transition-state theory on r2SCAN+rVV10 with PBEsol's prefactor run on single copper adatom at a close-packed step of Pd(100) (remark: this method missed its lab check on barriers; the slab's magnetism may be an artefact) finished: Γ_edge per path for hops along the step foot at 25 °C = 5900 s⁻¹, Γ_edge per path for hops along the step foot at 100 °C = 360000 s⁻¹, Γ_edge per path for hops along the step foot at 250 °C = 3.9e+07 s⁻¹, Γ_edge per path for hops along the step foot at 400 °C = 5.2e+08 s⁻¹